Simulation summary

1. Au4Ag5In (C2/m), (100) surface, 7.2 Å film: SG4 work function 4.3 eV
2. SrO4Cl2 (Ccce, #68), two-dimensional structure, layer number N = 1: HSEsol electron affinity χ 1.0 eV
3. K3NaH4S4 (P1, #1): DFT-PBEsol mean atomic volume 28 Å3/atom
4. Bi8Te3 (C2/m, #12), substitutional indium on the bismuth site (site 4 of 4), 1-in-24 replacement: OFR2 (remark: doubtful: it includes the strain energy of another functional's geometry) substitution energy 0.6 eV
5. Sr2Ir4ZnSn3 (P-4m2, #115): r2SCAN+SOC DOS near E_F (about ±0.4 eV) 0.419 states/eV per atom
6. IrAl3 (P4_2/mnm, #136): r2SCAN+D3(BJ) DOS near E_F (about ±0.4 eV) 0.125 states/eV per atom
7. TaNb14Mo (P4/mmm), neutral Nb vacancy (site 1 of 5), 32-atom cell: DFT (r2SCAN) average outward breathing displacement of the defect's nearest neighbours -0.142 angstrom, maximum host-atom displacement 0.143 angstrom
8. CoNiSi (Pnma), (110) surface, 8.8 Å film: r2SCAN+rVV10 work function 4.7 eV